Simulation summary

Crystal; Symmetry; Method; Absorption cross section per particle volume (C_abs/V) for a small sphere immersed in water, 400 to 700 nm [μm²/μm³]; Absorption cross section per particle volume (C_abs/V) for a small sphere immersed in water, 700 to 1350 nm [μm²/μm³]
Ba2ZnSn2; C2/m, monoclinic; r²SCAN; 15; 5.2
Zr2Pt9Bi; P4/mmm, tetragonal; r²SCAN; 7.6; 2.4
half-Heusler LiInGe; F-43m, cubic; r²SCAN; 8.2; 2.3
ordered NbW2.5Mo2.5; C2/m, monoclinic; r²SCAN; 10; 4.2
ZrFe2P2; P-3m1, trigonal; r²SCAN; 15; 5.7
CuZn3Al12; P4/mmm, tetragonal; r²SCAN; 4.4; 1.1
MgPd6As2; C2/m, monoclinic; r²SCAN; 21; 5.5
Sc4P3; R-3m; r²SCAN; 16; 7.0
CaPd6Ag6; Immm, orthorhombic; r²SCAN; 23; 5.6
Sc3AuAl3Si2; P-62m, hexagonal; r²SCAN; 12; 5.3
ScFeCoSi2; I-4m2, tetragonal; r²SCAN; 16; 7.5
SrIrGaAl3; Pmma, orthorhombic; r²SCAN; 10; 5.8